First-principles data

| crystal | case | functional | remark | thermodynamic threshold energy at 0 K [eV] |
|---|---|---|---|---|
| dissociative attachment (e + La(NH$_{2}$) → NH$_{2}$⁻ + La, gas phase) | - | CCSD(T)//ωB97X-D3(BJ) | not checked against measurements; spin-contaminated; an atom's spin-orbit lowering may be too small | 3.36 |
| gas-phase dissociative ionization e⁻ + Mo(cod)(CO) → Mo(cod)⁺ + CO + 2 e⁻ | cod: 1,5-cyclooctadiene | r2SCAN-D4//ωB97X-D3(BJ) | not checked against measurements; a ground state's spin is unsure | 7.94 |
| the gas-phase dissociative ionization e⁻ + Hacac → CH3C(CH)OH⁺ (rearranged) + CH3CO + 2 e⁻ | parent molecule: acetylacetone (enol) | CCSD(T)//ωB97X-D3(BJ) | - | 11.85 |
| the gas-phase dissociative electron attachment e⁻ + SiMe2I2 → SiMeI2⁻ + CH3 | - | r2SCAN-D4//ωB97X-D3(BJ) | not checked against measurements | 1.05 |